compound & system & method & remark & result \\
\hline
diamond (carbon) & substitutional Tc, charge +1, spin 1, about Td symmetry, nucleus: C with 4 C at 1.54 Å, 3.57 Å from the atom with the most spin, mean of 6 alike & r2SCAN on HSE06 geometries & in a test radical the isotropic part was over 25% off the all-electron value & carbon-13 contact hyperfine coupling 0.15 MHz; anisotropic ¹³C HFC A$_{aniso}$ (A∥ = A$_{iso}$ + 2A_aniso) 0.45 MHz \\
wurtzite aluminum nitride & complex formed by substitutional Ge on the Al site and an interstitial H atom, charge -1, spin 1/2, about Cs symmetry, nucleus: N with 3 Al at 1.84 Å, 2.3 Å from the atom with the most spin & DD-PBE0 on HSE06 geometries & this charge is never the stable one & ¹⁴N Fermi contact hyperfine constant 73.8 MHz; ¹⁴N anisotropic hyperfine constant b (A∥ = a + 2b) 7.31 MHz; quadrupolar coupling constant C$_{Q}$ for nitrogen-14 0.75 MHz; net spin within the atom's Voronoi cell 0.168 electrons \\
C on N's site with added H near the interface of Si3N4 on the polar faces of GaN & in the GaN, 1.4 Å away from interface 1 with Si$_{3}$N$_{4}$, gallium face (0001) & r²SCAN & one site in one model; its depth differs with its charge; not checked against measurements & reaction energy ΔE of passivation by atom exchange with H$_{2}$ molecules, for a Fermi level in the middle of the GaN band gap (ΔE < 0 if exothermic) -1.33 eV \\
zinc-doped germanium (Fd-3m) with a substitutional dopant concentration of 6.8×10²⁰ cm⁻³ (1.56 at.%) & neutral dopants arranged periodically, fixed undoped r2SCAN cell, without spin-orbit interaction, E$_{c}$ evaluated at L & TASK on r2SCAN geometries & not checked against measurements; the Fermi level is uncertain & depth of the Fermi level below the VBM 0.496 eV; height of the conduction-band minimum (CBM) above the Fermi energy 1.160 eV \\